1. L12 NbZn3 in Pm-3m: DFT-PBE density of states within about 0.2 eV of the Fermi level 0.358 states/eV per atom, mean Fermi velocity 5.339 10⁵ m/s
2. Sn2GeSe6 in C2/m, sheet, number of layers: 2: rev-vdW-DF2 ionization potential 6.0 eV
3. MnZnSe2 in P-3m1: DFT-PBEsol lattice constant a 3.758 Å, lattice constant c 6.104 Å, density 6.188 g/cm³, mean distance to the nearest neighbour 2.648 Å, shortest distance between two atoms 2.643 Å [lab value: Zn0.5Mn0.5Se (alloy, wurtzite, P63mc): density 4.7869 g/cm³ (X-ray density, X-ray diffraction)]
4. Pb4SnSe5 in R-3m, (11-20) surface plane, slab thickness = 8.7 Å: DFT-PBE calculated band gap 0.9 eV